reduced-density amorphous InGaZnO4 (ρ = 4.75 g cm⁻³), O atom (bonded to 3 In and 1 Zn at 2.09 to 2.23 Å), quenched, defect-free, sample ID 2 / DFT-r2SCAN (remark: such values missed their lab check; a learned potential made the glass) / C_Q (e²qQ/h) of ¹⁷O 3.10 MHz / electric field gradient asymmetry parameter 0.23